Within DFT-r2SCAN, Ni2IrInB (P4/mmm) is found to have a field gradient Vzz (Ir) of -23.7 ×10²¹ V/m² and a field gradient's asymmetry (Ir) of 0.00.

Ca8Mg2Ir (C2/m) was studied in DFT-r2SCAN, where its field gradient Vzz (Ir) equals -18.4 ×10²¹ V/m² and its field gradient's asymmetry (Ir) equals 0.11.

Within DFT-r2SCAN, LuPt2Si2 (I4/mmm) is found to have a field gradient Vzz (Pt) of -3.66 ×10²¹ V/m² and a field gradient's asymmetry (Pt) of 0.00.

Tl3Pb2NpTe6 (C2/m) was studied in r2SCAN+rVV10, where its field gradient Vzz (Pb) equals -3.65 ×10²¹ V/m² and its field gradient's asymmetry (Pb) equals 0.54.

Within DFT-r2SCAN, CaHg2TeO6 (R-3) is found to have a field gradient Vzz (Hg) of 42.3 ×10²¹ V/m² and a field gradient's asymmetry (Hg) of 0.00.

Ba2Au6Ga (P-3m1) was studied in DFT-r2SCAN, where its field gradient Vzz (Au) equals 11.9 ×10²¹ V/m² and its field gradient's asymmetry (Au) equals 0.91.

KNa2AuS2 (Pnnm) was studied in r2SCAN+rVV10, where its field gradient Vzz (Au) equals -56.0 ×10²¹ V/m², its field gradient's asymmetry (Au) equals 0.01, its quadrupole coupling size (Au) equals 740 MHz and its highest NQR line (Au) equals 370 MHz.

Within DFT-r2SCAN, Y4AuO7 (C2/m) is found to have a field gradient Vzz (Au) of 50.8 ×10²¹ V/m², a field gradient's asymmetry (Au) of 0.09, a quadrupole coupling size (Au) of 672 MHz and a highest NQR line (Au) of 336 MHz.